compound; case; method; remark; result
Ge(SiH₃)(OH)₂-SiH₃ + OH⁻ + N(CH₃)₄⁺ reaction (aqueous, Ge-Si cleavage, SiGe cluster model); associative reaction path, 1 M etchant as a preformed complex, 3 added explicit waters; LC-ωPBE-D3(BJ)/SMD//B3LYP-D4; this method missed its lab check; "G(reactant complex) − G(separated reactants) at 25 °C -0.1 kJ/mol; relative Gibbs free energy of TS1 (Ge-O bond forming and 2 H transfers, 25 °C, separated reactants set to zero) 33.9 kJ/mol; free energy of intermediate 1 (adduct) at 25 °C with respect to the separated reactants 19.8 kJ/mol; ΔG of TS2 vs. separated reactants (Ge–Si cleavage, 25 °C) 78.7 kJ/mol; ΔG of the second intermediate vs. separated reactants (bond broken, new group bound to the center, 25 °C) 69.1 kJ/mol; Gibbs free energy of TS3 (H transfer) relative to the separated reactants at 25 °C 76.9 kJ/mol"
cleavage of the Si-N bond in Si(OH)₃-NHSiH₃ (Si3N4 cluster model) by aqueous HF in the presence of HCl; associative reaction path, 1 M etchant as a preformed complex, 3 added explicit waters; LC-ωPBE-D3(BJ)/SMD//B3LYP-D4; this method missed its lab check; "G(reactant complex) − G(separated reactants) at 25 °C 4.1 kJ/mol; G(TS1) − G(separated reactants) for Si–F bond formation with H transfer at 25 °C 26.5 kJ/mol; ΔG(separated reactants → intermediate adduct) at 25 °C -20.7 kJ/mol; ΔG of TS2 vs. separated reactants (Si–N cleavage, 25 °C) -1.7 kJ/mol; Gibbs free energy of the product complex relative to the separated reactants at 25 °C -72.0 kJ/mol"
the aqueous cleavage of the Si-O bond of Si(OH)2F-OH by F⁻; 3 further explicit waters, etchant at 1 mol/L, associative path; ωB97M-V/SMD//B3LYP-D4; this method missed its lab check; "G(reactant complex) − G(separated reactants) at 25 °C 6.7 kJ/mol; first transition-state free energy referenced to the reactants at infinite separation (silicon–fluorine bond formation, 25 °C) 19.4 kJ/mol; ΔG(separated reactants → intermediate adduct) at 25 °C -1.3 kJ/mol; Gibbs free energy of TS2 (Si–O bond cleavage with H transfer) relative to the separated reactants at 25 °C 74.1 kJ/mol; Gibbs free energy of the product complex relative to the separated reactants at 25 °C -0.3 kJ/mol"
Si-Si scission by OH⁻(aq) (Si model cluster: SiH₂(OH)-SiF₃); with 3 extra explicit water molecules and 1 M etchant, via an associative route; r²SCAN-D4/SMD//B3LYP-D4; this method missed its lab check; "G(reactant complex) − G(separated reactants) at 25 °C -27.3 kJ/mol; relative Gibbs free energy of TS1 (Si-O bond forming and 2 H transfers, 25 °C, separated reactants set to zero) 18.8 kJ/mol; free energy of intermediate 1 (adduct) at 25 °C with respect to the separated reactants -22.1 kJ/mol; ΔG(separated reactants → TS2) for Si–Si bond cleavage at 25 °C -11.0 kJ/mol; ΔG of the second intermediate vs. separated reactants (bond broken, new group bound to the center, 25 °C) -52.7 kJ/mol; Gibbs energy of the third transition state relative to the separated reactants (2 Si-O bonds form and H transfer, 25 °C) -13.6 kJ/mol"
aqueous-phase Si–N bond cleavage by H2O in the silicon nitride model cluster Si(NH₂)₂F-NHSiH₃; associative pathway in pure water, 3 extra explicit H2O; ωB97M-V/C-PCM//B3LYP-D4; this method missed its lab check; "G(reactant complex) − G(separated reactants) at 25 °C 20.4 kJ/mol; first transition-state free energy referenced to the reactants at infinite separation (silicon–oxygen bond formation, 25 °C) 45.6 kJ/mol; free energy of intermediate 1 (adduct) at 25 °C with respect to the separated reactants 45.2 kJ/mol; ΔG‡ of TS2 (3 H transfers) measured from the separated reactants at 25 °C 69.1 kJ/mol; ΔG of the second intermediate vs. separated reactants (adduct, 25 °C) -21.1 kJ/mol; Gibbs free energy of TS3 (H transfer) relative to the separated reactants at 25 °C 33.4 kJ/mol"
aqueous cleavage of the Zn-O bond of Zn(OH)(H2O)2-OGa(OH)2(H2O) (a cluster model of an oxide of In, Ga, Zn or Sn, such as IGZO or ITO) by oxalic acid; explicit solvation by 3 further H2O, 1 mol dm⁻³ etchant, mechanism in which the metal first coordinates the new ligand; ωB97M-V/SMD//B3LYP-D4; "this method missed its lab check; includes the metal's uptake of water; the metal may hold too few waters; forms with a further bridge, which can be much lower, were left out"; "G(reactant complex) − G(separated reactants) at 25 °C -44.5 kJ/mol; first transition-state free energy referenced to the reactants at infinite separation (zinc–oxygen bond formation, 25 °C) -36.2 kJ/mol; G_rel of the 1st intermediate (intact bond, new metal-bound group other than H2O, T = 25 °C, referenced to separated reactants) -64.3 kJ/mol; Gibbs energy of the Zn–O bond-forming transition state (TS2) at 25 °C measured from the reactants at infinite separation -45.9 kJ/mol; ΔG of the second intermediate vs. separated reactants (bond intact, new ligand other than H2O on the metal, 25 °C) -64.2 kJ/mol; Gibbs energy ΔG at 25 °C of the third intermediate referenced to the separated reactants (uncleaved bond, new ligand other than water at the metal centre) -75.1 kJ/mol"
the aqueous cleavage of the Si-F bond of Si(SiH3)3-F (a cluster model of silicon after a halogen's etch) by OH⁻; 1 further explicit water, etchant at 1 mol/L, associative path; DLPNO-CCSD(T)/CBS//B3LYP-D4 plus ωB97M-V/SMD solvation; "this method missed its lab check; with so few waters the separated reactants lie too high, so the etchant seems too reactive"; "G(reactant complex) − G(separated reactants) at 25 °C 27.8 kJ/mol; ΔG(separated reactants → intermediate adduct) at 25 °C -32.3 kJ/mol; ΔG of TS2 vs. separated reactants (Si–F cleavage, 25 °C) -29.3 kJ/mol; Gibbs free energy of the product complex relative to the separated reactants at 25 °C -49.7 kJ/mol"
the aqueous cleavage of the B-O bond of B(OH)2-OSi(OH)3 (a cluster model of borosilicate glass) by HF with acetic acid; 3 further explicit waters, etchant at 1 mol/L, its parts already together, associative path; ωB97M-V/SMD//B3LYP-D4; this method missed its lab check; "G(reactant complex) − G(separated reactants) at 25 °C 12.5 kJ/mol; first transition-state free energy referenced to the reactants at infinite separation (boron–fluorine bond formation, 25 °C) 40.4 kJ/mol; free energy of intermediate 1 (adduct) at 25 °C with respect to the separated reactants 20.8 kJ/mol; ΔG of the second intermediate vs. separated reactants (adduct, 25 °C) 5.7 kJ/mol; Gibbs energy ΔG of transition state 3 (involving 2 hydrogen transfers) at 25 °C referenced to the reactants at infinite separation 24.7 kJ/mol; G_rel of the 3rd intermediate (adduct, T = 25 °C, zero at isolated reactants) 24.7 kJ/mol"
rupture of the Si–N bond of Si(NHSiH₃)₃-NH₂ (a molecular model of silicon nitride) by the OH⁻ anion together with the N(CH₃)₄⁺ cation in water; associative reaction path, 1 M etchant as a preformed complex, 3 added explicit waters; PBE0-D3(BJ)/SMD//B3LYP-D4; this method missed its lab check; "G(reactant complex) − G(separated reactants) at 25 °C 17.3 kJ/mol; first transition-state free energy referenced to the reactants at infinite separation (silicon–oxygen bond formation, 25 °C) 50.7 kJ/mol; free energy of intermediate 1 (adduct) at 25 °C with respect to the separated reactants 21.9 kJ/mol; TS2 free energy referenced to the free reactants (H-transfer step, T = 25 °C) 36.0 kJ/mol; ΔG of the second intermediate vs. separated reactants (adduct, 25 °C) 8.9 kJ/mol; G(TS3, Si-N breaking) − ΣG(isolated reactants) at 25 °C 11.4 kJ/mol"
HF₂⁻-induced Ge–Ge cleavage of Ge(GeH₃)(OH)₂-GeH₃ in water (cluster model for Ge); with 3 extra explicit water molecules and 1 M etchant, via an associative route; r²SCAN-D4/SMD//B3LYP-D4; this method missed its lab check; "G(reactant complex) − G(separated reactants) at 25 °C 12.1 kJ/mol; first transition-state free energy referenced to the reactants at infinite separation (germanium–fluorine bond formation, 25 °C) 44.5 kJ/mol; ΔG(separated reactants → intermediate adduct) at 25 °C 37.0 kJ/mol; Gibbs free energy of TS2 (Ge–Ge cleavage and H transfer) relative to the separated reactants at 25 °C 125.0 kJ/mol; Gibbs free energy of the product complex relative to the separated reactants at 25 °C -5.2 kJ/mol"
aqueous oxidation of the Si-Si bond of SiH(GeH3)(SiH3)-SiH3 (a cluster model of SiGe) by peracetic acid; 3 additional explicit water molecules, 1 M etchant, single-step oxidation; ωB97M-V/C-PCM//B3LYP-D4; this method missed its lab check; "G(reactant complex) − G(separated reactants) at 25 °C 36.0 kJ/mol; Gibbs energy of the transition state relative to the separated reactants (2 Si-O bonds form, Si-Si breaks, O-O breaks and 4 H transfers, 25 °C) 127.9 kJ/mol; Gibbs free energy of the product complex relative to the separated reactants at 25 °C -449.9 kJ/mol"
hydrolysis of the Sn–O bond in the SnO₂ cluster model Sn(OH)₂F-OSn(OH)₃ by H2O in aqueous solution; hydrolysis in pure water, 3 additional explicit water molecules; ωB97M-V/SMD//B3LYP-D4; "this method missed its lab check; includes the metal's uptake of water; the metal may hold too few waters; forms with a further bridge, which can be much lower, were left out"; "G(reactant complex) − G(separated reactants) at 25 °C -110.8 kJ/mol; free energy barrier to Sn–O bond breaking measured from the isolated reactants at 25 °C -66.4 kJ/mol; Gibbs free energy of the product complex relative to the separated reactants at 25 °C -78.2 kJ/mol"
H₂PO₄⁻-mediated hydrolysis of the Si–O linkage in the SiO₂ model compound Si(OSiH₃)₂(OH)-OSiH₃ under aqueous conditions; with 3 extra explicit water molecules and 1 M etchant, via an associative route; ωB97M-V/C-PCM//B3LYP-D4; this method missed its lab check; "G(reactant complex) − G(separated reactants) at 25 °C 13.7 kJ/mol; first transition-state free energy referenced to the reactants at infinite separation (silicon–oxygen bond formation, 25 °C) 54.1 kJ/mol; free energy of intermediate 1 (adduct) at 25 °C with respect to the separated reactants 54.6 kJ/mol; TS2 free energy referenced to the free reactants (H-transfer step, T = 25 °C) 52.8 kJ/mol; ΔG of the second intermediate vs. separated reactants (adduct, 25 °C) 42.6 kJ/mol; G_rel of the 3rd intermediate (adduct, T = 25 °C, zero at isolated reactants) 54.8 kJ/mol"
hydrolysis of the Ge–Si bond in the SiGe cluster model GeH(GeH₃)(SiH₃)-SiH₃ by H2O in aqueous solution; extra explicit H2O: 3, medium: pure water, mechanism: direct with no adduct; PBE0-D3(BJ)/SMD//B3LYP-D4; this method missed its lab check; "G(reactant complex) − G(separated reactants) at 25 °C 17.4 kJ/mol; G_rel of the first TS (Ge-O forming, Ge-Si breaking) at 25 °C, referenced to the free reactants 197.9 kJ/mol; ΔG(INT) relative to isolated reactants (bond cleaved, new group on central atom, T = 25 °C) 188.0 kJ/mol; Gibbs free energy of the product complex relative to the separated reactants at 25 °C 44.2 kJ/mol"
the aqueous cleavage of the Si-C bond of Si(NH2)3-CH2SiH3 (a cluster model of SiCN) by water; 3 further explicit waters, in pure water, associative path; LC-ωPBE-D3(BJ)/SMD//B3LYP-D4; this method missed its lab check; "G(reactant complex) − G(separated reactants) at 25 °C 4.1 kJ/mol; first transition-state free energy referenced to the reactants at infinite separation (silicon–oxygen bond formation, 25 °C) 71.2 kJ/mol; free energy of intermediate 1 (adduct) at 25 °C with respect to the separated reactants -12.8 kJ/mol; relative Gibbs energy of TS2 at 25 °C (forming Si–O bond, 2 H transfers, separated reactants = 0) 79.4 kJ/mol; ΔG of the second intermediate vs. separated reactants (adduct, 25 °C) 7.8 kJ/mol; Gibbs energy of the third transition state relative to the separated reactants (Si-C breaks and H transfer, 25 °C) 109.9 kJ/mol"
the aqueous cleavage of the In-Sb bond of InCl2(H2O)-SbH2 (a cluster model of InSb) by water; 3 further explicit waters, in pure water, hydrolysis; ωB97M-V/C-PCM//B3LYP-D4; "this method missed its lab check; includes the metal's uptake of water; the metal may hold too few waters"; "G(reactant complex) − G(separated reactants) at 25 °C 2.4 kJ/mol; Gibbs free energy of the first transition state (H transfer) relative to the separated reactants at 25 °C 134.5 kJ/mol; G(intermediate) − G(separated reactants) at 25 °C (bond intact, no new metal-bound group other than water) 69.4 kJ/mol; ΔG of TS2 vs. separated reactants (In–Sb cleavage, 25 °C) 70.4 kJ/mol; Gibbs free energy of the product complex relative to the separated reactants at 25 °C 66.7 kJ/mol"
reaction of NH₂OH, via its O atom, with the SiO₂ cluster model Si(OH)₂F-OSiH₃ that breaks the Si–O bond in aqueous solution; with 3 extra explicit water molecules and 1 M etchant, via an associative route; ωB97M-V/SMD//B3LYP-D4; this method missed its lab check; "G(reactant complex) − G(separated reactants) at 25 °C 17.7 kJ/mol; first transition-state free energy referenced to the reactants at infinite separation (silicon–oxygen bond formation, 25 °C) 38.2 kJ/mol; free energy of intermediate 1 (adduct) at 25 °C with respect to the separated reactants 14.0 kJ/mol; TS2 free energy referenced to the free reactants (H-transfer step, T = 25 °C) 69.1 kJ/mol; ΔG of the second intermediate vs. separated reactants (adduct, 25 °C) 67.0 kJ/mol; G(TS3, Si-O breaking) − ΣG(isolated reactants) at 25 °C 72.9 kJ/mol"
splitting of Zn(OH)(H₂O)₂-OSn(OH)₃ at the Zn-O linkage by aqueous HF etchant (cluster model for IGZO, ITO and other In, Ga, Zn or Sn oxides); explicit solvation by 3 further H2O, 1 mol dm⁻³ etchant, mechanism in which the metal first coordinates the new ligand; r²SCAN-D4/SMD//B3LYP-D4; "this method missed its lab check; includes the metal's uptake of water; the metal may hold too few waters; forms with a further bridge, which can be much lower, were left out"; "G(reactant complex) − G(separated reactants) at 25 °C -99.9 kJ/mol; first transition-state free energy referenced to the reactants at infinite separation (zinc–fluorine bond formation, 25 °C) -83.8 kJ/mol; G(intermediate) − G(separated reactants) at 25 °C (bond intact, new non-aqua ligand on the metal) -112.3 kJ/mol; ΔG of TS2 vs. separated reactants (Zn–O cleavage, 25 °C) -68.8 kJ/mol; Gibbs free energy of the product complex relative to the separated reactants at 25 °C -89.9 kJ/mol"
Y–O bond cleavage in Y(OH)F(H₂O)-OY(OH)₂(H₂O) (a cluster model of Y₂O₃) by H₃PO₄ in aqueous solution; explicit solvation by 3 further H2O, 1 mol dm⁻³ etchant, mechanism in which the metal first coordinates the new ligand; LC-ωPBE-D3(BJ)/SMD//B3LYP-D4; "this method missed its lab check; includes the metal's uptake of water; the metal may hold too few waters; forms with a further bridge, which can be much lower, were left out"; "G(reactant complex) − G(separated reactants) at 25 °C -119.6 kJ/mol; first transition-state free energy referenced to the reactants at infinite separation (yttrium–oxygen bond formation, 25 °C) -110.7 kJ/mol; G_rel of the 1st intermediate (intact bond, new metal-bound group other than H2O, T = 25 °C, referenced to separated reactants) -150.7 kJ/mol; Gibbs energy of the Y–O bond-forming transition state (TS2) at 25 °C measured from the reactants at infinite separation -145.2 kJ/mol; ΔG of the second intermediate vs. separated reactants (bond intact, new ligand other than H2O on the metal, 25 °C) -164.8 kJ/mol; Gibbs energy ΔG at 25 °C of the third intermediate referenced to the separated reactants (uncleaved bond, new ligand other than water at the metal centre) -144.1 kJ/mol"
rupture of the Si–N linkage of Si(NH₂)₃–NHSi(OH)₃ (a molecular model of silicon nitride) by HF and H₃O⁺ acting together in water; associative reaction path, 1 M etchant as a preformed complex, 3 added explicit waters; LC-ωPBE-D3(BJ)/SMD//B3LYP-D4; this method missed its lab check; "G(reactant complex) − G(separated reactants) at 25 °C -38.4 kJ/mol; first transition-state free energy referenced to the reactants at infinite separation (silicon–fluorine bond formation, 25 °C) -30.1 kJ/mol; free energy of intermediate 1 (adduct) at 25 °C with respect to the separated reactants -118.7 kJ/mol; Gibbs energy of the Si–O bond-forming transition state (TS2) at 25 °C measured from the reactants at infinite separation -66.6 kJ/mol; ΔG of the second intermediate vs. separated reactants (adduct, 25 °C) -79.6 kJ/mol; G_rel of the 3rd intermediate (adduct, T = 25 °C, zero at isolated reactants) -98.7 kJ/mol"
acid-hydrolytic rupture of the Si–N linkage of Si(NH₂)₃-NHSi(OH)₃ (a molecular model of silicon nitride) by H₃O⁺ in aqueous media; with 3 extra explicit water molecules and 1 M etchant, via an associative route; PBE0-D3(BJ)/SMD//B3LYP-D4; this method missed its lab check; "G(reactant complex) − G(separated reactants) at 25 °C -25.2 kJ/mol; first transition-state free energy referenced to the reactants at infinite separation (silicon–oxygen bond formation, 25 °C) -5.4 kJ/mol; free energy of intermediate 1 (adduct) at 25 °C with respect to the separated reactants -19.3 kJ/mol; ΔG of the second intermediate vs. separated reactants (adduct, 25 °C) -9.3 kJ/mol; Gibbs energy ΔG of transition state 3 (involving 2 hydrogen transfers) at 25 °C referenced to the reactants at infinite separation -9.9 kJ/mol; G_rel of the 3rd intermediate (adduct, T = 25 °C, zero at isolated reactants) -82.6 kJ/mol"
aqueous cleavage of the Si-O bond of Si(OH)3-OCH3 (a cluster model of deposited SiO2) by water; associative pathway in pure water, 3 extra explicit H2O; ωB97M-V/SMD//B3LYP-D4; this method missed its lab check; "G(reactant complex) − G(separated reactants) at 25 °C 9.4 kJ/mol; first transition-state free energy referenced to the reactants at infinite separation (silicon–oxygen bond formation, 25 °C) 55.1 kJ/mol; free energy of intermediate 1 (adduct) at 25 °C with respect to the separated reactants 55.0 kJ/mol; ΔG‡ of TS2 (3 H transfers) measured from the separated reactants at 25 °C 88.8 kJ/mol; ΔG of the second intermediate vs. separated reactants (adduct, 25 °C) 51.0 kJ/mol; G(TS3, Si-O breaking) − ΣG(isolated reactants) at 25 °C 54.5 kJ/mol"
aqueous cleavage of the Si-O bond of Si(CH2Cl)(OH)2-OSiH3 (a cluster model of a low-k film or a silane's monolayer) by water; associative pathway in pure water, 3 extra explicit H2O; ωB97M-V/SMD//B3LYP-D4; this method missed its lab check; "G(reactant complex) − G(separated reactants) at 25 °C 11.3 kJ/mol; free energy of intermediate 1 (adduct) at 25 °C with respect to the separated reactants 92.2 kJ/mol; ΔG of the second intermediate vs. separated reactants (adduct, 25 °C) 78.5 kJ/mol; Gibbs free energy of the product complex relative to the separated reactants at 25 °C 25.5 kJ/mol"
aqueous oxidation of the Si-Si bond of SiH2(OH)-SiH2BH3⁻ (a cluster model of boron-doped silicon) by HO2⁻; multistep oxidation in 1 M etchant with 3 extra explicit solvent waters; ωB97M-V/C-PCM//B3LYP-D4; "this method missed its lab check; continuum solvation is poor at so high a charge"; "G(reactant complex) − G(separated reactants) at 25 °C 0.6 kJ/mol; first transition-state free energy referenced to the reactants at infinite separation (silicon–oxygen bond formation, 25 °C) 28.5 kJ/mol; ΔG(separated reactants → intermediate adduct) at 25 °C 17.7 kJ/mol; ΔG‡ of TS2 for Si–O formation with Si–Si cleavage, O–O cleavage and H transfer at 25 °C, measured from the separated reactants 49.8 kJ/mol; Gibbs free energy of the product complex relative to the separated reactants at 25 °C -533.8 kJ/mol"